According to r2SCAN, iron on the hafnium site in baddeleyite-type HfO₂ (charge state -2, 4 unpaired electrons) has an on-site spring constant k_min of iron in the most compliant direction of 6.3 eV/Å², a Fe self-force constant in the principal direction of intermediate stiffness of 9.4 eV/Å² and a Fe self-force constant along the stiffest principal axis of 9.7 eV/Å².